Calculated properties

IrSbAs, film with its surfaces parallel to the (001) planes, roughly 9 angstroms thick, using the ordered phase's crystallographic axes, outermost arsenic atoms replaced by phosphorus by mBEEF -> density of states within about 0.2 eV of the Fermi level 0.415 states/eV per atom
Au2ScMgSi2 (P-6m2) by HSE06 -> density of states within about 0.2 eV of the Fermi level 0.263 states/eV per atom
V2CS (R-3m), (11-20) surface, 9.1 Å film by r²SCAN -> density of states within about 0.2 eV of the Fermi level 0.738 states/eV per atom
Zr3Ir2PdAl3 (P-62m) by HISS -> density of states within about 0.2 eV of the Fermi level 0.314 states/eV per atom